DFT results

LaNb2Os2 [I4/mmm, No. 139] | DFT-r2SCAN | average partial charge on lanthanum by Bader partitioning 1.49 e | average partial charge on niobium by Bader partitioning 1.00 e | average partial charge on osmium by Bader partitioning -1.75 e
ZrGa3 [Pm-3m] | DFT-r2SCAN | average partial charge on zirconium by Bader partitioning 1.31 e | average partial charge on gallium by Bader partitioning -0.44 e
Y2MgRu [Pnma, No. 62] | DFT-r2SCAN | average partial charge on yttrium by Bader partitioning 1.35 e | average partial charge on magnesium by Bader partitioning 0.50 e | average partial charge on ruthenium by Bader partitioning -3.19 e
cesium magnesium hexacyanoferrate(II) [Fm-3m, No. 225] | DFT-r2SCAN | average partial charge on cesium by Bader partitioning 0.92 e | average partial charge on magnesium by Bader partitioning 1.77 e | average partial charge on iron by Bader partitioning 1.04 e | average partial charge on carbon by Bader partitioning 0.82 e | average partial charge on nitrogen by Bader partitioning -1.59 e
C7H13FeNO9 [P-1, No. 2] | r2SCAN+U+rVV10 | average partial charge on nitrogen by Bader partitioning -1.34 e | average partial charge on hydrogen by Bader partitioning 0.51 e | average partial charge on iron by Bader partitioning 1.54 e | average partial charge on carbon by Bader partitioning 0.65 e | average partial charge on oxygen by Bader partitioning -1.26 e
Ca3TeS2 [Immm, No. 71] | r2SCAN+rVV10 | average partial charge on calcium by Bader partitioning 1.50 e | average partial charge on tellurium by Bader partitioning -1.43 e | average partial charge on sulfur by Bader partitioning -1.54 e
YMnCo [Imma, No. 74] | DFT-r2SCAN | average partial charge on yttrium by Bader partitioning 1.37 e | average partial charge on manganese by Bader partitioning -0.35 e | average partial charge on cobalt by Bader partitioning -1.02 e
Co2Ta4Se13 [C2/m, No. 12] | r2SCAN+rVV10 | average partial charge on cobalt by Bader partitioning 0.24 e | average partial charge on tantalum by Bader partitioning 1.74 e | average partial charge on selenium by Bader partitioning -0.57 e
K2Cd2Te2Se [C2/m, No. 12] | r2SCAN+rVV10 | average partial charge on potassium by Bader partitioning 0.82 e | average partial charge on cadmium by Bader partitioning 0.64 e | average partial charge on tellurium by Bader partitioning -0.88 e | average partial charge on selenium by Bader partitioning -1.15 e
Zr4Rh3Au [Imm2, No. 44] | DFT-r2SCAN | average partial charge on zirconium by Bader partitioning 1.63 e | average partial charge on rhodium by Bader partitioning -1.64 e | average partial charge on gold by Bader partitioning -1.57 e
MnPd14Ge [Amm2, No. 38] | DFT-r2SCAN | average partial charge on manganese by Bader partitioning 0.97 e | average partial charge on palladium by Bader partitioning -0.10 e | average partial charge on germanium by Bader partitioning 0.43 e
Ti5Nb5Sn6 [Amm2, No. 38] | DFT-r2SCAN | average partial charge on titanium by Bader partitioning 1.02 e | average partial charge on niobium by Bader partitioning 0.49 e | average partial charge on tin by Bader partitioning -1.26 e